{"formula": "melt-quenched amorphous Ge13Te87 (at.%)", "xc": "r2SCAN+rVV10", "remark": "a learned potential made the glass; its conductivities tend to be high", "Cahill–Pohl κ_min at room temperature [W/(m·K)]": 0.23, "Cahill-Pohl minimum thermal conductivity at high temperature [W/(m·K)]": 0.23, "v_L [km/s]": 2.16, "S-wave velocity [km/s]": 1.17}
{"formula": "melt-quenched amorphous ZrO2–TiO2–SiO2 (58 mol% ZrO2, 30 mol% TiO2, 12 mol% SiO2)", "xc": "r2SCAN+rVV10", "remark": "a learned potential made the glass", "Cahill–Pohl κ_min at room temperature [W/(m·K)]": 1.1, "Cahill-Pohl minimum thermal conductivity at high temperature [W/(m·K)]": 1.3, "v_L [km/s]": 6.14, "S-wave velocity [km/s]": 3.22}
{"formula": "melt-quenched amorphous (ZrO2)0.757(Lu2O3)0.107(La2O3)0.077(HfO2)0.059", "xc": "r2SCAN+rVV10", "remark": "a learned potential made the glass", "Cahill–Pohl κ_min at room temperature [W/(m·K)]": 0.91, "Cahill-Pohl minimum thermal conductivity at high temperature [W/(m·K)]": 1.0, "v_L [km/s]": 5.06, "S-wave velocity [km/s]": 2.64}
{"formula": "amorphous In39Zn32Sn29 oxide", "xc": "r2SCAN+rVV10", "remark": "a learned potential made the glass", "Cahill–Pohl κ_min at room temperature [W/(m·K)]": 0.91, "Cahill-Pohl minimum thermal conductivity at high temperature [W/(m·K)]": 1.0, "v_L [km/s]": 4.98, "S-wave velocity [km/s]": 2.50}
{"formula": "melt-quenched amorphous (La2O3)0.439(ZrO2)0.561", "xc": "r2SCAN+rVV10", "remark": "a learned potential made the glass", "Cahill–Pohl κ_min at room temperature [W/(m·K)]": 0.83, "Cahill-Pohl minimum thermal conductivity at high temperature [W/(m·K)]": 0.92, "v_L [km/s]": 5.00, "S-wave velocity [km/s]": 2.54}
{"formula": "melt-quenched amorphous Ga2O3–In2O3–SnO2 (28.2 mol% Ga2O3, 24.4 mol% In2O3, 47.3 mol% SnO2)", "xc": "r2SCAN+rVV10", "remark": "a learned potential made the glass", "Cahill–Pohl κ_min at room temperature [W/(m·K)]": 0.95, "Cahill-Pohl minimum thermal conductivity at high temperature [W/(m·K)]": 1.1, "v_L [km/s]": 5.15, "S-wave velocity [km/s]": 2.66}
{"formula": "melt-quenched amorphous Ge29As22Te49 (at.%)", "xc": "r2SCAN+rVV10", "remark": "a learned potential made the glass; its conductivities tend to be high", "Cahill–Pohl κ_min at room temperature [W/(m·K)]": 0.28, "Cahill-Pohl minimum thermal conductivity at high temperature [W/(m·K)]": 0.29, "v_L [km/s]": 2.42, "S-wave velocity [km/s]": 1.33}
{"formula": "amorphous Si93La7 oxide", "xc": "r2SCAN+rVV10", "remark": "a learned potential made the glass; the cells have voids", "Cahill–Pohl κ_min at room temperature [W/(m·K)]": 0.97, "Cahill-Pohl minimum thermal conductivity at high temperature [W/(m·K)]": 1.1, "v_L [km/s]": 5.51, "S-wave velocity [km/s]": 3.28}
{"formula": "melt-quenched amorphous ZnO–SnO2–In2O3 (59.5 mol% ZnO, 32.4 mol% SnO2, 8.1 mol% In2O3)", "xc": "r2SCAN+rVV10", "remark": "a learned potential made the glass", "Cahill–Pohl κ_min at room temperature [W/(m·K)]": 0.92, "Cahill-Pohl minimum thermal conductivity at high temperature [W/(m·K)]": 1.0, "v_L [km/s]": 5.03, "S-wave velocity [km/s]": 2.52}
{"formula": "melt-quenched amorphous Sc2O3–Y2O3 (50 mol% Sc2O3, 50 mol% Y2O3)", "xc": "r2SCAN+rVV10", "remark": "a learned potential made the glass", "Cahill–Pohl κ_min at room temperature [W/(m·K)]": 1.1, "Cahill-Pohl minimum thermal conductivity at high temperature [W/(m·K)]": 1.2, "v_L [km/s]": 6.12, "S-wave velocity [km/s]": 3.20}
{"formula": "melt-quenched amorphous Ag17Se83 (at.%)", "xc": "r2SCAN+rVV10", "remark": "a learned potential made the glass; its conductivities tend to be high", "Cahill–Pohl κ_min at room temperature [W/(m·K)]": 0.30, "Cahill-Pohl minimum thermal conductivity at high temperature [W/(m·K)]": 0.31, "v_L [km/s]": 2.41, "S-wave velocity [km/s]": 1.24}
{"formula": "melt-quenched amorphous N50Si50 (2.854 g/cc)", "xc": "r2SCAN+rVV10", "remark": "a learned potential made the glass", "Cahill–Pohl κ_min at room temperature [W/(m·K)]": 1.5, "Cahill-Pohl minimum thermal conductivity at high temperature [W/(m·K)]": 2.2, "v_L [km/s]": 9.60, "S-wave velocity [km/s]": 5.70}
{"formula": "amorphous C41Si30H20N9 at 2.098 g/cm³", "xc": "r2SCAN+rVV10", "remark": "a learned potential made the glass", "Cahill–Pohl κ_min at room temperature [W/(m·K)]": 1.5, "Cahill-Pohl minimum thermal conductivity at high temperature [W/(m·K)]": 2.0, "v_L [km/s]": 8.34, "S-wave velocity [km/s]": 5.04}
{"formula": "amorphous Si90Mg10 oxynitride with 25% N", "xc": "r2SCAN+rVV10", "remark": "a learned potential made the glass", "Cahill–Pohl κ_min at room temperature [W/(m·K)]": 1.2, "Cahill-Pohl minimum thermal conductivity at high temperature [W/(m·K)]": 1.5, "v_L [km/s]": 6.96, "S-wave velocity [km/s]": 4.09}
{"formula": "melt-quenched amorphous Al2O3–Sc2O3 (50 mol% Al2O3, 50 mol% Sc2O3)", "xc": "r2SCAN+rVV10", "remark": "a learned potential made the glass", "Cahill–Pohl κ_min at room temperature [W/(m·K)]": 1.3, "Cahill-Pohl minimum thermal conductivity at high temperature [W/(m·K)]": 1.6, "v_L [km/s]": 6.92, "S-wave velocity [km/s]": 3.82}
{"formula": "melt-quenched amorphous (Al2O3)0.336(Na2O)0.227(SiO2)0.438", "xc": "r2SCAN+rVV10", "remark": "a learned potential made the glass", "Cahill–Pohl κ_min at room temperature [W/(m·K)]": 1.1, "Cahill-Pohl minimum thermal conductivity at high temperature [W/(m·K)]": 1.3, "v_L [km/s]": 5.89, "S-wave velocity [km/s]": 3.45}
{"formula": "melt-quenched amorphous C51Si40N9 (2.881 g/cc)", "xc": "r2SCAN+rVV10", "remark": "a learned potential made the glass", "Cahill–Pohl κ_min at room temperature [W/(m·K)]": 1.7, "Cahill-Pohl minimum thermal conductivity at high temperature [W/(m·K)]": 2.7, "v_L [km/s]": 10.7, "S-wave velocity [km/s]": 6.47}
{"formula": "melt-quenched amorphous B64H29N7 (2.025 g/cc)", "xc": "r2SCAN+rVV10", "remark": "a learned potential made the glass", "Cahill–Pohl κ_min at room temperature [W/(m·K)]": 2.0, "Cahill-Pohl minimum thermal conductivity at high temperature [W/(m·K)]": 3.7, "v_L [km/s]": 10.9, "S-wave velocity [km/s]": 6.54}
{"formula": "melt-quenched amorphous (SnO2)0.808(ZnO)0.155(Ga2O3)0.036", "xc": "r2SCAN+rVV10", "remark": "a learned potential made the glass", "Cahill–Pohl κ_min at room temperature [W/(m·K)]": 0.97, "Cahill-Pohl minimum thermal conductivity at high temperature [W/(m·K)]": 1.1, "v_L [km/s]": 5.22, "S-wave velocity [km/s]": 2.70}
{"formula": "melt-quenched amorphous ZrO2–TiO2 (64 mol% ZrO2, 36 mol% TiO2)", "xc": "r2SCAN+rVV10", "remark": "a learned potential made the glass", "Cahill–Pohl κ_min at room temperature [W/(m·K)]": 1.1, "Cahill-Pohl minimum thermal conductivity at high temperature [W/(m·K)]": 1.4, "v_L [km/s]": 6.23, "S-wave velocity [km/s]": 3.28}
{"formula": "amorphous Si62N38 at 2.821 g/cm³", "xc": "r2SCAN+rVV10", "remark": "a learned potential made the glass", "Cahill–Pohl κ_min at room temperature [W/(m·K)]": 1.4, "Cahill-Pohl minimum thermal conductivity at high temperature [W/(m·K)]": 1.9, "v_L [km/s]": 9.02, "S-wave velocity [km/s]": 5.22}
{"formula": "melt-quenched amorphous (ZnO)0.532(SnO2)0.404(Ga2O3)0.064", "xc": "r2SCAN+rVV10", "remark": "a learned potential made the glass", "Cahill–Pohl κ_min at room temperature [W/(m·K)]": 0.99, "Cahill-Pohl minimum thermal conductivity at high temperature [W/(m·K)]": 1.1, "v_L [km/s]": 5.30, "S-wave velocity [km/s]": 2.68}
{"formula": "melt-quenched amorphous (SiO2)0.577(MgO)0.392(Al2O3)0.031", "xc": "r2SCAN+rVV10", "remark": "a learned potential made the glass", "Cahill–Pohl κ_min at room temperature [W/(m·K)]": 1.2, "Cahill-Pohl minimum thermal conductivity at high temperature [W/(m·K)]": 1.4, "v_L [km/s]": 6.54, "S-wave velocity [km/s]": 3.65}
{"formula": "88.9HfO₂·11.1Ta₂O₅ glass", "xc": "r2SCAN+rVV10", "remark": "a learned potential made the glass", "Cahill–Pohl κ_min at room temperature [W/(m·K)]": 0.87, "Cahill-Pohl minimum thermal conductivity at high temperature [W/(m·K)]": 0.95, "v_L [km/s]": 4.47, "S-wave velocity [km/s]": 2.38}
{"formula": "melt-quenched amorphous (HfO2)0.606(Al2O3)0.143(ZrO2)0.251", "xc": "r2SCAN+rVV10", "remark": "a learned potential made the glass", "Cahill–Pohl κ_min at room temperature [W/(m·K)]": 1.0, "Cahill-Pohl minimum thermal conductivity at high temperature [W/(m·K)]": 1.2, "v_L [km/s]": 5.33, "S-wave velocity [km/s]": 2.79}
{"formula": "melt-quenched amorphous B60C17N15H8 (2.468 g/cc)", "xc": "r2SCAN+rVV10", "remark": "a learned potential made the glass", "Cahill–Pohl κ_min at room temperature [W/(m·K)]": 1.9, "Cahill-Pohl minimum thermal conductivity at high temperature [W/(m·K)]": 4.1, "v_L [km/s]": 12.6, "S-wave velocity [km/s]": 7.48}
{"formula": "melt-quenched amorphous (TiO2)0.722(Bi2O3)0.111(PbO)0.167", "xc": "r2SCAN+rVV10", "remark": "a learned potential made the glass", "Cahill–Pohl κ_min at room temperature [W/(m·K)]": 0.81, "Cahill-Pohl minimum thermal conductivity at high temperature [W/(m·K)]": 0.88, "v_L [km/s]": 4.35, "S-wave velocity [km/s]": 2.29}
{"formula": "melt-quenched amorphous Si30N17O10H43 (at.%, 2.040 g/cc)", "xc": "r2SCAN+rVV10", "remark": "a learned potential made the glass", "Cahill–Pohl κ_min at room temperature [W/(m·K)]": 1.2, "Cahill-Pohl minimum thermal conductivity at high temperature [W/(m·K)]": 1.5, "v_L [km/s]": 5.91, "S-wave velocity [km/s]": 3.29}
{"formula": "melt-quenched amorphous N55Si45 (3.016 g/cc)", "xc": "r2SCAN+rVV10", "remark": "a learned potential made the glass", "Cahill–Pohl κ_min at room temperature [W/(m·K)]": 1.6, "Cahill-Pohl minimum thermal conductivity at high temperature [W/(m·K)]": 2.4, "v_L [km/s]": 10.1, "S-wave velocity [km/s]": 5.90}
{"formula": "amorphous Zn60In40 oxide", "xc": "r2SCAN+rVV10", "remark": "a learned potential made the glass", "Cahill–Pohl κ_min at room temperature [W/(m·K)]": 0.89, "Cahill-Pohl minimum thermal conductivity at high temperature [W/(m·K)]": 0.99, "v_L [km/s]": 4.94, "S-wave velocity [km/s]": 2.41}
{"formula": "melt-quenched amorphous (SiO2)0.947(Al2O3)0.053", "xc": "r2SCAN+rVV10", "remark": "a learned potential made the glass", "Cahill–Pohl κ_min at room temperature [W/(m·K)]": 1.0, "Cahill-Pohl minimum thermal conductivity at high temperature [W/(m·K)]": 1.2, "v_L [km/s]": 5.87, "S-wave velocity [km/s]": 3.55}
{"formula": "melt-quenched amorphous (HfO2)0.844(Nb2O5)0.098(La2O3)0.058", "xc": "r2SCAN+rVV10", "remark": "a learned potential made the glass", "Cahill–Pohl κ_min at room temperature [W/(m·K)]": 0.84, "Cahill-Pohl minimum thermal conductivity at high temperature [W/(m·K)]": 0.92, "v_L [km/s]": 4.51, "S-wave velocity [km/s]": 2.30}